DFT results

P42/nmc-phase Hf0.5Zr0.5O2 whose cation sites are 3.12% Ca and whose O sites are 1.56% vacant, the vacancies compensating the dopant (Zr16Hf15CaO63 SQS supercell, one configuration, matched to the polar phase's (111) plane at -1% biaxial strain, own lowest-energy orientation) was studied in DFT-LDA (remark: not checked against measurements; the tetragonal cell is distorted, and is tetragonal only on average), where its calculated energy gap (counting any defect levels) equals 3.94 eV. Within r2SCAN meta-GGA, Ti-doped tetragonal ZrO2 (P42/nmc) with 6.25% of the cation sites substituted (Zr30Ti2O64 SQS supercell, one configuration, matched to the polar phase's (111) plane at +2% biaxial strain, own lowest-energy orientation) (remark: not checked against measurements) is found to have a calculated energy gap (counting any defect levels) of 3.85 eV. monoclinic ZrO2, space group P21/c, with Ge substituted on 6.25% of the cation sublattice (Zr30Ge2O64 SQS supercell, one configuration, matched to the polar phase's (111) plane at 0% biaxial strain, own lowest-energy orientation) was studied in DFT-LDA (remark: not checked against measurements; the monoclinic phase is strongly distorted), where its calculated energy gap (counting any defect levels) equals 3.87 eV. the 180° domain wall on (100) in polar orthorhombic (Pca21) HfO2 (tetragonal displacement pattern conserved, polar layers translated by 1/2 unit cell, (εa, εb) = (0%, +1.5%) perpendicular to P) was studied in r²SCAN+rVV10 (remark: not checked against measurements), where its calculated energy gap (of a single domain, on the supercell's k-mesh) equals 4.96 eV, its calculated energy gap (with the walls, on the supercell's k-mesh) equals 4.86 eV, its E_VBM − E_VBM(single domain) equals 0.00 eV and its CBM shift with respect to the single domain equals -0.10 eV. Within HSE06 on r²SCAN+rVV10 geometries, rutile-phase TiO2 with 1 substitutional Ge on the Ti sublattice per 8-formula-unit supercell ((110) epilayer with 0% biaxial strain, sp. gr. C2/m) (remark: not checked against measurements; for one orientation of the dopants) is found to have a calculated energy gap of 3.46 eV. Within DFT-LDA, rutile-type TiO2 with 1 Mg and 2 Sb substituted on the Ti sublattice per 8-formula-unit cell (lowest-energy configuration found, zero stress, space group Imm2) (remark: not checked against measurements) is found to have a calculated energy gap of 1.95 eV. calcium and germanium co-doped zinc blende GaN, 16.7 at.% Ca and 16.7 at.% Ge on the cation sublattice (zero stress, one Ga32Ca8Ge8N48 special quasirandom structure (SQS)) was studied in r2SCAN meta-GGA (remark: the same calculation in HSE06 missed its lab check), where its calculated energy gap (counting any defect levels) equals 1.35 eV. polar orthorhombic (Pca21) Hf0.5Zr0.5O2 with Gd on 6.25% of the cation sites and compensating vacancies on 1.56% of the O sites (clamped to the polar phase's (001) plane at -2% biaxial strain, in its own lowest orientation, one quasi-random Hf15Zr15Gd2O63 cell) was studied in DFT (PBEsol) (remark: not checked against measurements; 4f levels left out), where its calculated energy gap (counting any defect levels) equals 3.41 eV. rutile TiO2 with 2 Al for Ti and 1 O vacancy in 8 formula units (lowest arrangement found, (101) film clamped to the lattice of SnO2, space group P1) was studied in DD-PBE0 on r²SCAN+rVV10 geometries (remark: not checked against measurements), where its calculated energy gap equals 3.93 eV. Within HSE06 hybrid DFT, Hf0.5Zr0.5O2 in the tetragonal P42/nmc structure with Ga replacing 6.25% of the cations and F replacing 3.12% of the anions (zero stress, one Hf15Zr15Ga2O62F2 special quasirandom structure (SQS)) (remark: not checked against measurements; the tetragonal cell is distorted, and is tetragonal only on average) is found to have a calculated energy gap (counting any defect levels) of 5.94 eV. Er-doped monoclinic Hf0.5Zr0.5O2 (P21/c) with Er on 6.25% of cation sites and charge-compensating vacancies on 1.56% of O sites (Hf15Zr15Er2O63 SQS supercell, one configuration, matched to the polar phase's (111) plane at +2% biaxial strain, own lowest-energy orientation) was studied in HSE06 on r²SCAN+rVV10 geometries (remark: not checked against measurements; 4f levels left out), where its calculated energy gap (counting any defect levels) equals 5.22 eV. lanthanum and titanium co-doped monoclinic Hf0.5Zr0.5O2 (P21/c) on 12.5% and 6.25% of cation sites respectively, with 3.12% of O sites vacant for charge compensation (zero stress, one Hf13Zr13La4Ti2O62 special quasirandom structure (SQS)) was studied in HSE06 on r²SCAN+rVV10 geometries (remark: not checked against measurements), where its calculated energy gap (counting any defect levels) equals 4.56 eV. rutile-type TiO2 with 1 Y and 1 Ta substituted on the Ti sublattice per 8-formula-unit cell (lowest-energy configuration found, relaxed to zero stress, space group Cm) was studied in DD-PBE0 on r²SCAN+rVV10 geometries (remark: not checked against measurements), where its calculated energy gap equals 3.43 eV. Within HSE06 on r²SCAN+rVV10 geometries, wurtzite AlN with Mg on 12.5% of the cation sites and Sn on 12.5% of the cation sites (stress-free, one quasi-random Al36Mg6Sn6N48 cell, uniform polarization reversal through the layered hexagonal structure) is found to have a calculated energy gap (at the transition state) of 2.99 eV. wurtzite AlN alloyed with In at 25% of the cation sites (zero stress, one Al36In12N48 special quasirandom structure (SQS)) was studied in HSE06 hybrid DFT (remark: this method missed its lab check), where its calculated energy gap (counting any defect levels) equals 3.71 eV. an antiparallel bilayer of MoSe2 in AbA BaB stacking (stacking notation starts at the bottom, capitals mark anions) was studied in optB86b-vdW (remark: not checked against measurements), where its calculated energy gap equals 1.19 eV.